Simulation summary

Na6As2S7 (space group R3) | GW (G0W0@r²SCAN) | calculated band gap: 3.7 eV